Computed values

With GGA-PBEsol, we obtain for Sn2SSe (R-3m) a volume per atom of 25.0 A^3/atom.